A freestanding sheet of 1T-GeI2 (2 ML) was studied in GGA-PBE, where its E_vac − E_CBM equals 3.76 eV.
Within GGA-PBE, a freestanding sheet of ScSbSeTe2 (space group R3m) (layer count 1) (remark: doubtful) is found to have an E_vac − E_CBM of 3.28 eV.
A (11-20)-oriented surface of AuLaO2 (space group R-3m) (slab thickness = 3.9 Å) was studied in PBEsol+D3, where its E_vac − E_CBM equals 1.37 eV.
A (010)-oriented surface of Ga3Al3As3Bi2Sb (space group Cm) (slab thickness = 12.8 Å) was studied in DFT-LDA, where its E_vac − E_CBM equals 4.11 eV.
Within r2SCAN meta-GGA, a (100)-oriented surface of Cd3SSe2 (space group Imm2) (slab thickness = 8.6 Å) is found to have an E_vac − E_CBM of 4.20 eV.
Within GGA-PBE, a (010)-oriented surface of PbSnSTe (space group Cm) (slab thickness = 6.6 Å) is found to have an E_vac − E_CBM of 3.98 eV.
Within GGA-PBEsol, a neutral S-on-W antisite in a sheet of WS2 (36-atom cell) is found to have an E_vac − E_CBM of 4.80 eV.
Within GGA-PBE, the (10-10) surface of Hg2SSe (space group P63mc) (3.8 Å film) is found to have an E_vac − E_CBM of 4.83 eV.
A (010)-oriented surface of monoclinic Ga2Se3 (slab thickness = 5.8 Å) was studied in GGA-PBEsol, where its E_vac − E_CBM equals 4.15 eV.
The (100) surface of Al3PAs2 (space group I-4m2) (8.0 Å film) was studied in revPBE, where its E_vac − E_CBM equals 4.12 eV.
Within optB88-vdW, a freestanding sheet of alpha-MoO3 (space group Pnma) (layer count 1) is found to have an E_vac − E_CBM of 7.05 eV. Experimentally, MoO3 (Pnma) has an electron affinity of 6.4 eV.
Within r2SCAN+rVV10, a freestanding sheet of CdCl2-type CoCl2 (5 ML) is found to have an E_vac − E_CBM of 5.36 eV.
A (110)-oriented surface of zinc-blende BSb (slab thickness = 3.7 Å) was studied in r2SCAN+rVV10, where its E_vac − E_CBM equals 4.09 eV.
The (010) surface of InGaPAs (space group Cm) (8.2 Å film) was studied in r2SCAN meta-GGA, where its E_vac − E_CBM equals 3.66 eV.
A freestanding sheet of Si2AsP was studied in GGA-PBE (remark: doubtful), where its E_vac − E_CBM equals 3.87 eV.
The (010) surface of NaBiS2 (space group Fdd2) (5.8 Å film) was studied in GGA-PBE, where its E_vac − E_CBM equals 3.88 eV.
A freestanding sheet of BiSb3SeTe5 (space group Cm) (layer count 1) was studied in PBEsol+D3(BJ), where its E_vac − E_CBM equals 4.17 eV.
Within RPBE+D3, a film, in (100) orientation, of CsCNS (approx. thickness 8 Å, Te instead of the outermost S) is found to have an E_vac − E_CBM of 1.56 eV.
A freestanding sheet of InBi2SbTe6 (space group Pm) (layer count 1) was studied in HSE06 hybrid DFT (remark: doubtful), where its E_vac − E_CBM equals 4.66 eV.
Within GGA-PBEsol, a (010)-oriented surface of GaIn3As2Sb2 (space group Cm) (slab thickness = 4.4 Å) is found to have an E_vac − E_CBM of 3.74 eV.
A (010)-oriented surface of Ge2BiSbTe5 (space group Cm) (slab thickness = 12.3 Å) was studied in r2SCAN meta-GGA, where its E_vac − E_CBM equals 4.05 eV.
Within HSE06@PBE, a (001)-oriented surface of PdPtSe2S2 (space group P21/c) (slab thickness = 8.4 Å) is found to have an E_vac − E_CBM of 4.68 eV.
Within HSE06@PBE, the (010) surface of PtPdSe4 (space group P21/c) (8.9 Å film) is found to have an E_vac − E_CBM of 4.40 eV.
A (10-10)-oriented surface of MgTe (space group P6422) (slab thickness = 10.3 Å) was studied in GGA-PBE, where its E_vac − E_CBM equals 3.70 eV.
A freestanding sheet of MoSTe (space group Cm) (3 ML) was studied in DFT-LDA (remark: doubtful), where its E_vac − E_CBM equals 5.15 eV.
The (110) surface of AlN (space group F-43m) (15.5 Å film) was studied in revPBE+D3(BJ), where its E_vac − E_CBM equals 2.62 eV. Experiment gives AlN (wurtzite, P63mc) an electron affinity of 1.9 eV (298 K).
The (100) surface of InGaP2 (space group Pmn21) (8.1 Å film) was studied in PBEsol+D3(BJ), where its E_vac − E_CBM equals 3.80 eV.
Within rev-vdW-DF2, a sheet of Ge2SSe (space group Pmc21) (1 layer) is found to have an E_vac − E_CBM of 3.48 eV.
Within GGA-PBEsol, the (11-20) surface of CsKBr2 (space group P-3m1) (9.4 Å film) is found to have an E_vac − E_CBM of 1.70 eV.
A film, in (001) orientation, of HfO2 (approx. thickness 10 Å, Se instead of the outermost O) was studied in DFT-LDA, where its E_vac − E_CBM equals 4.42 eV.
Within optB86b-vdW, a freestanding sheet of WSSe (space group Pm) (4 ML) (remark: doubtful) is found to have an E_vac − E_CBM of 3.94 eV.
The (010) surface of SnGeSb2Te5 (space group Cm) (6.2 Å film) was studied in vdW-DF-cx, where its E_vac − E_CBM equals 3.72 eV.